DFT results

Q: What does transition-state theory on rev-vdW-DF2//r2SCAN+rVV10 give for tris(dimethylamino)silane adsorbed on methylated amorphous SiO2 (a model of SiOCH), with 2.8 Si-CH3 and 1.4 OH per nm² (1.45 nm² cell) (remark: not checked against measurements; one patch of a glass that a learned potential made; the slab may have a lower form)?
A: The Arrhenius activation energy of molecular desorption (250 °C) is 0.71 eV, the log10 of the rate constant of molecular desorption in s⁻¹ (150 °C) is 10.0, the log10 of the rate constant of molecular desorption in s⁻¹ (250 °C) is 11.6 and the log10 of the rate constant of molecular desorption in s⁻¹ (350 °C) is 12.7.

Q: What does r2SCAN with semicore states give for a Ga atom (bonded to 4 O at 1.82 to 1.89 Å) (the lower in coupling of 2 such) in a-InGaZnO4 (cooling rate 270 K/ps) (defect-free, quenched sample 8) (remark: such values missed their lab check; a learned potential made the glass)?
A: The quadrupole coupling C_Q of ⁷¹Ga is 13.3 MHz.